DFT results

## WRe3O12 (space group Pmm2)
r2SCAN results
remark: doubtful: it includes the strain energy of another functional's geometry
formation energy: -1.7 eV per atom

## Ta2W3N5 (space group P-6m2), +2.4% biaxial strain in the (0001) plane
TPSS results
theoretical band gap: 0.0 eV

## tetragonal FeRe₂CSn (space group P4/mmm, no. 123)
revTPSS results
remark: not the ground state
formation energy: 0.3 eV per atom

## rhombohedral Sn₂ZnCdO₆ (space group R3, no. 146)
SevenNet-l3i5 (machine-learned potential) results
formation energy: -1.5 eV per atom

## cubic VSi₃ (space group Pm3̄n, no. 223)
PBEsol results
volume: 13 Å³ per atom

## tetragonal NiCoFe₂ (space group P4/mmm, no. 123), uniaxial strain ε = +0.5% along [001]
PBEsol results
net magnetic moment: 1.9 μB per atom

## trigonal SnTe₂ (space group P3̄m1, no. 164)
LDA+SOC results
density of states within about 0.2 eV of the Fermi level: 0.550 states/eV per atom
mean Fermi velocity: 9.244 10⁵ m/s

## Sn4S2TeSe (space group Pm)
optB88-vdW results
theoretical smallest direct gap: 0.870 eV